DFT (r2SCAN) run on amorphous InGaZnO_x (In/Ga/Zn molar ratio 1/4/1), O atom (bonded to 2 Ga and 1 Zn; 3.55 Å from the defect) at interstitial H (charge -1; as a hydroxyl; nearest metals Zn at 2.4 Å, Ga at 2.4 Å, Ga at 2.4 Å, Ga at 2.5 Å and Ga at 2.7 Å) (remark: such values missed their lab check; a learned potential made the glass; metals trap two of the electrons, and in HSE06 such forms are almost never as stable as charge +1; includes a lasting rearrangement of the glass) finished: ¹⁷O NMR quadrupolar coupling parameter C_Q = 4.07 MHz, electric field gradient asymmetry parameter = 0.12
DFT (r2SCAN) run on amorphous Ga-Zn-O with Ga:Zn = 2:1, O atom (bonded to 3 Ga and 1 Zn at 1.84 to 2.50 Å), non-defective cell, melt-quench realization 5 (remark: such values missed their lab check; a learned potential made the glass) finished: ¹⁷O NMR quadrupolar coupling parameter C_Q = 4.91 MHz, electric field gradient asymmetry parameter = 0.62
LAK on r2SCAN geometries run on amorphous In2O3, O atom (bonded to 4 In; 3.18 Å from the defect) at interstitial H (charge +1; as a hydroxyl; nearest metals In at 2.6 Å, In at 2.6 Å, In at 2.6 Å, In at 2.7 Å and In at 2.8 Å) (remark: such values missed their lab check; a learned potential made the glass) finished: ¹⁷O NMR quadrupolar coupling parameter C_Q = 1.20 MHz
HSE06 on r2SCAN geometries run on amorphous Ga-Zn oxide (Ga:Zn = 1:2), O atom (bonded to 1 Ga and 2 Zn at 1.79 to 1.97 Å), defect-free, quenched sample 3 (remark: such values missed their lab check; a learned potential made the glass) finished: ¹⁷O NMR quadrupolar coupling parameter C_Q = 3.44 MHz
HSE06 on r2SCAN geometries run on amorphous InGaZnO_x (In/Ga/Zn molar ratio 10/1/1), O atom (bonded to 4 In; 2.81 Å from the defect) at an O vacancy holding one H (charge +1; as H on metal; the missing O was bonded to 2 In and 1 Ga; nearest metals In at 1.8 Å, In at 2.2 Å, Ga at 2.8 Å, In at 3.2 Å and In at 3.6 Å) (remark: such values missed their lab check; a learned potential made the glass) finished: ¹⁷O NMR quadrupolar coupling parameter C_Q = 3.06 MHz
DFT (r2SCAN) run on amorphous In-Ga-O with In:Ga = 1:1, O atom (bonded to 3 In at 2.05 to 2.08 Å), non-defective cell, melt-quench realization 5 (remark: such values missed their lab check; a learned potential made the glass) finished: ¹⁷O NMR quadrupolar coupling parameter C_Q = 5.68 MHz, electric field gradient asymmetry parameter = 0.52
HSE06 on r2SCAN geometries run on amorphous In-Ga-O with In:Ga = 1:2, O atom (bonded to 3 In and 1 Ga; to 2 In and 1 Ga without the defect; 2.49 Å from the defect) at interstitial H (charge -1; as H on metal; nearest metals Ga at 1.7 Å, In at 2.1 Å, Ga at 2.5 Å, Ga at 3.1 Å and Ga at 3.4 Å) (remark: such values missed their lab check; a learned potential made the glass; usually not the lowest form at this charge) finished: ¹⁷O NMR quadrupolar coupling parameter C_Q = 0.73 MHz
DFT (r2SCAN) run on amorphous Ga-Zn oxide (Ga:Zn = 1:5), O atom (bonded to 4 Zn at 2.01 to 2.06 Å), defect-free, quenched sample 4 (remark: such values missed their lab check; a learned potential made the glass) finished: ¹⁷O NMR quadrupolar coupling parameter C_Q = -1.93 MHz, electric field gradient asymmetry parameter = 0.66
LAK on r2SCAN geometries run on amorphous InGaZnO_x (In/Ga/Zn molar ratio 4/1/1), O atom (bonded to 2 In and 1 Ga; 2.50 Å from the defect) at an O vacancy with one H 4.1 Å away (charge -1; as H on metal; the missing O was bonded to 3 In and 1 Ga; the metals nearest to the vacant site are In at 1.6 Å, In at 1.7 Å, In at 2.5 Å, In at 3.3 Å and In at 3.4 Å) (remark: such values missed their lab check; a learned potential made the glass; it may ionize in a larger cell; metals trap two of the electrons, and in HSE06 such forms are almost never as stable as charge +1) finished: ¹⁷O NMR quadrupolar coupling parameter C_Q = 5.65 MHz
HSE06 on r2SCAN geometries run on amorphous In-Ga-Zn oxide (In:Ga:Zn = 2:3:1), O atom (bonded to 2 In and 1 Ga at 1.85 to 2.21 Å), defect-free, quenched sample 3 (remark: such values missed their lab check; a learned potential made the glass) finished: ¹⁷O NMR quadrupolar coupling parameter C_Q = 5.00 MHz
HSE06 on r2SCAN geometries run on amorphous In-Zn-O with In:Zn = 5:1, O atom (bonded to 4 In at 2.08 to 2.21 Å), non-defective cell, melt-quench realization 7 (remark: such values missed their lab check; a learned potential made the glass) finished: ¹⁷O NMR quadrupolar coupling parameter C_Q = -1.65 MHz
HSE06 on r2SCAN geometries run on amorphous InGaZnO_x (In/Ga/Zn molar ratio 1/3/6), O atom (of a hydroxyl; neighbours Zn at 1.98 Å (which has 4 O), Zn at 2.05 Å (4 O), Zn at 2.08 Å (4 O); H at 0.997 Å; 1.0 Å from the defect) at interstitial H (charge +1; as a hydroxyl; nearest metals Zn at 2.4 Å, Zn at 2.4 Å, Zn at 2.5 Å, Ga at 2.6 Å and Zn at 2.6 Å) (remark: such values missed their lab check; a learned potential made the glass) finished: ¹⁷O NMR quadrupolar coupling parameter C_Q = -3.88 MHz, electric field gradient asymmetry parameter = 0.43
HSE06 on r2SCAN geometries run on amorphous In-Zn-O with In:Zn = 1:2, O atom (bonded to 1 In and 3 Zn at 1.99 to 2.30 Å), non-defective cell, melt-quench realization 6 (remark: such values missed their lab check; a learned potential made the glass) finished: ¹⁷O NMR quadrupolar coupling parameter C_Q = -2.29 MHz
LAK on r2SCAN geometries run on amorphous In-Zn-O with In:Zn = 1:5, O atom (neighbours Zn at 1.89 Å (which has 3 O), Zn at 1.94 Å (4 O), Zn at 1.98 Å (4 O), Zn at 2.00 Å (4 O); 3.04 Å from the defect) at an O vacancy (charge +2; the missing O was bonded to 1 In and 3 Zn; nearest metals Zn at 2.4 Å, Zn at 2.5 Å, Zn at 2.7 Å, Zn at 3.1 Å and In at 3.1 Å) (remark: such values missed their lab check; a learned potential made the glass; includes a lasting rearrangement of the glass) finished: ¹⁷O NMR quadrupolar coupling parameter C_Q = 2.90 MHz, electric field gradient asymmetry parameter = 0.68
DFT (r2SCAN) run on amorphous In-Ga-O with In:Ga = 2:1, O atom (bonded to 3 In and 1 Ga at 2.08 to 2.15 Å), non-defective cell, melt-quench realization 8 (remark: such values missed their lab check; a learned potential made the glass) finished: ¹⁷O NMR quadrupolar coupling parameter C_Q = -2.64 MHz, electric field gradient asymmetry parameter = 0.60
LAK on r2SCAN geometries run on amorphous Ga-Zn-O with Ga:Zn = 1:1, O atom (bonded to 2 Ga and 1 Zn; 3.04 Å from the defect) at an O vacancy (charge 0; the missing O was bonded to 1 Ga and 2 Zn; nearest metals Ga at 1.5 Å, Zn at 1.6 Å, Zn at 1.8 Å, Zn at 2.9 Å and Zn at 3.8 Å) (remark: such values missed their lab check; a learned potential made the glass) finished: ¹⁷O NMR quadrupolar coupling parameter C_Q = 4.61 MHz
LAK on r2SCAN geometries run on amorphous InGaZnO4 (cooled at 270 K/ps), O atom (bonded to 1 In, 1 Ga and 1 Zn; 3.41 Å from the defect) at interstitial H (charge +1; as a hydroxyl; nearest metals Zn at 2.6 Å, In at 2.6 Å, In at 2.7 Å, Zn at 2.9 Å and Ga at 3.2 Å) (remark: such values missed their lab check; a learned potential made the glass; includes a lasting rearrangement of the glass) finished: ¹⁷O NMR quadrupolar coupling parameter C_Q = 3.69 MHz
HSE06 on r2SCAN geometries run on amorphous In-Zn-O with In:Zn = 1:3, O atom (bonded to 1 In and 3 Zn; 2.86 Å from the defect) at an O vacancy holding one H (charge +1; as H on metal; the missing O was bonded to 1 In and 3 Zn; nearest metals Zn at 1.8 Å, In at 2.1 Å, Zn at 2.5 Å, Zn at 2.6 Å and Zn at 2.9 Å) (remark: such values missed their lab check; a learned potential made the glass) finished: ¹⁷O NMR quadrupolar coupling parameter C_Q = 3.65 MHz
LAK on r2SCAN geometries run on amorphous In-Ga-Zn oxide (In:Ga:Zn = 4:2:3), O atom (bonded to 3 In and 1 Zn; 3.63 Å from the defect) at an O vacancy with one H 3.4 Å away (charge -1; as H on metal; the missing O was bonded to 1 In, 1 Ga and 2 Zn; the metals nearest to the vacant site are In at 1.4 Å, In at 2.1 Å, In at 2.1 Å, Zn at 3.0 Å and Ga at 3.4 Å) (remark: such values missed their lab check; a learned potential made the glass; metals trap two of the electrons, and in HSE06 such forms are almost never as stable as charge +1) finished: ¹⁷O NMR quadrupolar coupling parameter C_Q = -2.19 MHz
DFT (r2SCAN) run on amorphous InGaZnO_x (In/Ga/Zn molar ratio 3/2/1), O atom (bonded to 2 In and 2 Ga; 3.94 Å from the defect) at an O vacancy (charge +2; the missing O was bonded to 1 In and 2 Ga; nearest metals In at 1.9 Å, Ga at 2.2 Å, Ga at 2.7 Å, Ga at 3.4 Å and Ga at 3.5 Å) (remark: such values missed their lab check; a learned potential made the glass; includes a lasting rearrangement of the glass) finished: ¹⁷O NMR quadrupolar coupling parameter C_Q = 3.23 MHz, electric field gradient asymmetry parameter = 0.58
LAK on r2SCAN geometries run on amorphous In-Ga-Zn oxide (In:Ga:Zn = 1:1:4), O atom (neighbours Zn at 1.90 Å (which has 4 O), Zn at 1.92 Å (4 O), Zn at 1.93 Å (4 O), In at 2.58 Å (6 O); 2.68 Å from the defect) at interstitial H (charge -1; as H on metal; nearest metals Zn at 1.7 Å, In at 2.0 Å, Zn at 2.8 Å, In at 3.3 Å and Zn at 3.4 Å) (remark: such values missed their lab check; a learned potential made the glass; usually not the lowest form at this charge; the sign means little, as η is near 1) finished: ¹⁷O NMR quadrupolar coupling parameter C_Q = 2.45 MHz, electric field gradient asymmetry parameter = 0.94
DFT (r2SCAN) run on amorphous In-Ga-O with In:Ga = 1:5, O atom (bonded to 1 In and 2 Ga; 2.80 Å from the defect) at an O vacancy holding one H (charge +1; as H on metal; the missing O was bonded to 3 Ga; nearest metals Ga at 1.9 Å, Ga at 2.1 Å, Ga at 2.4 Å, Ga at 3.4 Å and Ga at 3.6 Å) (remark: such values missed their lab check; a learned potential made the glass; includes a lasting rearrangement of the glass) finished: ¹⁷O NMR quadrupolar coupling parameter C_Q = 4.59 MHz, electric field gradient asymmetry parameter = 0.43
HSE06 on r2SCAN geometries run on amorphous In-Zn-O with In:Zn = 2:1, O atom (bonded to 2 In and 1 Zn; to 2 In and 2 Zn without the defect; 3.99 Å from the defect) at an O vacancy (charge +2; the missing O was bonded to 3 In and 1 Zn; nearest metals In at 2.3 Å, In at 2.3 Å, In at 2.6 Å, Zn at 2.7 Å and In at 3.3 Å) (remark: such values missed their lab check; a learned potential made the glass; includes a lasting rearrangement of the glass) finished: ¹⁷O NMR quadrupolar coupling parameter C_Q = 5.37 MHz
HSE06 on r2SCAN geometries run on amorphous Ga-Zn-O with Ga:Zn = 5:1, O atom (bonded to 3 Ga at 1.83 to 1.90 Å), non-defective cell, melt-quench realization 4 (remark: such values missed their lab check; a learned potential made the glass) finished: ¹⁷O NMR quadrupolar coupling parameter C_Q = 5.81 MHz